First-principles data

According to GGA-PBE, Y substituting for Lu in rock-salt LuSe [Fm-3m] (1 in 16) (remark: doubtful) has a substitution energy of -0.41 eV.
At the DFT-LDA level, the (11-20) surface of PdSe [P63/mmc] (3.8 Å film) (remark: doubtful: it includes the strain energy of another functional's geometry) shows a γ_surf of 0.76 J/m2.